Computed values

Sn3GeO8 (space group Cmmm, No. 65) was studied in r2SCAN meta-GGA, where its calculated energy band gap equals 1.69 eV.
MgZn3S3Te (space group P3m1) was studied in MACE-MPA-0 (machine-learned potential), where its lowest zone-centre optic mode frequency (negative when imaginary) equals 38.15 cm-1.